Simulation summary

[HSE06 hybrid DFT] BaZn2P2 (I4/mmm, no. 139): net moment = 0.00 μB per atom
[r2SCAN+rVV10] InTeI (R3m): net moment = 0.00 μB per atom
[r2SCAN meta-GGA] AuBe5-type ZrCu5: net moment = 0.00 μB per atom
[r2SCAN meta-GGA] Heusler Ru2TaAl (Fm-3m): net moment = 0.00 μB per atom
[r2SCAN meta-GGA] Ti4B4CN (R-3m): net moment = 0.00 μB per atom
[r2SCAN+rVV10] TlH2PO4 (Pca2_1, no. 29): net moment = 0.00 μB per atom
[r2SCAN meta-GGA] KCu4Te4Se (Immm, no. 71): net moment = 0.00 μB per atom
[r2SCAN meta-GGA] YPd2 (I4/mmm): net moment = 0.00 μB per atom
[r2SCAN meta-GGA] Li2PtSi (P6_3/mmc, no. 194): net moment = 0.00 μB per atom
[r2SCAN meta-GGA] AcZnAsO (P4/nmm, no. 129): net moment = 0.00 μB per atom
[GGA-PBE] MnRuP (P-62m, no. 189): net moment = 0.00 μB per atom
[GGA-PBE] FeNiP4 (P2_1, no. 4): net moment = 0.00 μB per atom
[r2SCAN meta-GGA] HfTlPb (P4/nmm, no. 129): net moment = 0.00 μB per atom
[r2SCAN meta-GGA] RhSbTe (Pmn2_1, no. 31): net moment = 0.00 μB per atom
[r2SCAN+rVV10] Ba2Mg3Zn (R-3m): net moment = 0.00 μB per atom
[r2SCAN+rVV10] ordered Cs0.5Li0.5N3 (I-42d, no. 122): net moment = 0.00 μB per atom
[r2SCAN+rVV10] ZrSF2 (C2/m, no. 12): net moment = 0.00 μB per atom
[GGA-PBEsol] CaPdAlSi (Cmcm): net moment = 0.00 μB per atom
[r2SCAN meta-GGA] LaGaO3 (Imma, no. 74): net moment = 0.00 μB per atom
[r2SCAN meta-GGA] Na3Zn2SbO6 (C2/m, no. 12): net moment = 0.00 μB per atom
[GGA-PBEsol] ScTaO4 (Cmmm, no. 65): net moment = 0.00 μB per atom
[HSE06 hybrid DFT] Mg4ZnO5 (I4/mmm): net moment = 0.00 μB per atom
[r2SCAN meta-GGA] AlO(OH) (R3m): net moment = 0.00 μB per atom
[r2SCANh] PbHgP2Se6 (P2_1, no. 4): net moment = 0.00 μB per atom